Calculated properties

r2SCAN+SOC predicts that Zr substituting for Ta in TaMo3 (space group P4/nmm) (1 in 8) has an electronic DOS in a window of about ±0.4 eV centered on the Fermi energy of 0.441 states/eV per atom.
DFT (LDA) predicts that monoclinic Au3La6Pd9Sb10Si2 (space group P2) (pair in the far arrangement) has an electronic DOS in a window of about ±0.4 eV centered on the Fermi energy of 0.378 states/eV per atom.
DFT (r2SCAN) predicts that trigonal AlCuLu (space group P31m) has an electronic DOS in a window of about ±0.4 eV centered on the Fermi energy of 0.461 states/eV per atom.
DFT (r2SCAN) predicts that neutral H at an interstitial site in tetragonal BaPt2Zn2 (space group I4/mmm) (cell size N_atoms = 25) has an electronic DOS in a window of about ±0.4 eV centered on the Fermi energy of 0.338 states/eV per atom.
DFT (PBEsol) predicts that neutral antisite Al on the Ge sublattice (site 2 of 2) in cubic AlFe2Ge (space group Pm-3m) (cell size N_atoms = 32) has an electronic DOS in a window of about ±0.4 eV centered on the Fermi energy of 0.919 states/eV per atom, a spin polarization P close to the Fermi level of -24.32 %, a net μ_spin per cell of 3.506 μB and a maximum atom-resolved spin moment of 0.295 μB.
DFT (PBEsol) gives Sc2Ir3RuAs4 (space group C222) an electronic DOS in a window of about ±0.4 eV centered on the Fermi energy of 0.520 states/eV per atom.
WC predicts that neutral antisite Sc on the Bi sublattice in cubic Ba4Bi3O12Sc (space group Im-3m) (cell size N_atoms = 40) has an electronic DOS in a window of about ±0.4 eV centered on the Fermi energy of 0.081 states/eV per atom.
BEEF-vdW predicts that a neutral S interstitial in Cu3PS4 (space group P-43m) (32-atom cell) has an electronic DOS in a window of about ±0.4 eV centered on the Fermi energy of 0.389 states/eV per atom.
DFT (r2SCAN) predicts that Ba substituting for K in K2HfNbO6 (space group Fm-3m) (1 in 8) has an electronic DOS in a window of about ±0.4 eV centered on the Fermi energy of 0.428 states/eV per atom.
DFT (r2SCAN) gives W at the Zr position in orthorhombic Al3Zr2 (space group Fdd2) (on 1 of 12 sublattice sites) an electronic DOS in a window of about ±0.4 eV centered on the Fermi energy of 0.429 states/eV per atom.
r2SCAN+D3(BJ) predicts that Ge at the Ta position (13-fold site) in tetragonal SeTa2 (space group P4/nmm) (25% Ge doping) has an electronic DOS in a window of about ±0.4 eV centered on the Fermi energy of 0.476 states/eV per atom.
r2SCAN+SOC predicts that tetragonal AsB2Ir5Mg2 (space group P4/mbm) has an electronic DOS in a window of about ±0.4 eV centered on the Fermi energy of 0.242 states/eV per atom.
HSE03 gives neutral antisite Nb on the Ge sublattice in trigonal CGeNbZr (space group P-3m1) (cell size N_atoms = 32) an electronic DOS in a window of about ±0.4 eV centered on the Fermi energy of 0.380 states/eV per atom.
DFT (PBEsol) gives neutral O at an interstitial site in fcc Al (cell size N_atoms = 27) (remark: doubtful: the k-mesh, or the interpolation on it, may be too coarse) an electronic DOS in a window of about ±0.4 eV centered on the Fermi energy of 0.384 states/eV per atom.
DFT (PBEsol) predicts that As at the Ge position in hexagonal Al3Ge2Mg3Pd (space group P-62m) (16.7% As doping) has an electronic DOS in a window of about ±0.4 eV centered on the Fermi energy of 0.211 states/eV per atom.
TM gives a neutral C-site vacancy (next to 6 Hf) in rhombohedral ordered Hf1.5Zr0.5CN (space group R3m) (cell size N_atoms = 32) an electronic DOS in a window of about ±0.4 eV centered on the Fermi energy of 0.250 states/eV per atom.
DFT (PBEsol) predicts that a neutral Sr-on-Pt antisite (4-fold site) in Sr2Pt4Si3 (space group C2) (36-atom cell) has an electronic DOS in a window of about ±0.4 eV centered on the Fermi energy of 0.436 states/eV per atom.
DFT (LDA) gives tetragonal Ir6TaZr (space group P4/mmm) an electronic DOS in a window of about ±0.4 eV centered on the Fermi energy of 0.542 states/eV per atom.
DFT (r2SCAN) gives F at the O position (site 1 of 2) in tetragonal Nb4O5 (space group P42/nmc) (on 1 of 20 sublattice sites) an electronic DOS in a window of about ±0.4 eV centered on the Fermi energy of 0.254 states/eV per atom.
BEEF-vdW gives orthorhombic IrLa2Sn8 (space group Cmmm) an electronic DOS in a window of about ±0.4 eV centered on the Fermi energy of 0.457 states/eV per atom.
BLYP predicts that orthorhombic AgAl4Au3La2 (space group C222) has an electronic DOS in a window of about ±0.4 eV centered on the Fermi energy of 0.562 states/eV per atom.
DFT (r2SCAN) predicts that orthorhombic NbTa6W2 (space group Immm) has an electronic DOS in a window of about ±0.4 eV centered on the Fermi energy of 1.025 states/eV per atom and an excess enthalpy over a mechanical mixture of I4/mmm NbW8 and I4/mmm NbTa8 of -42.88 meV atom⁻¹.
DFT (r2SCAN) predicts that monoclinic Ag2Pd5 (space group C2/c) has an electronic DOS in a window of about ±0.4 eV centered on the Fermi energy of 1.240 states/eV per atom.
DFT (LDA) predicts that a neutral Hf-site vacancy in rhombohedral FeHf2V3 (space group R-3m) (cell size N_atoms = 24) has an electronic DOS in a window of about ±0.4 eV centered on the Fermi energy of 1.261 states/eV per atom.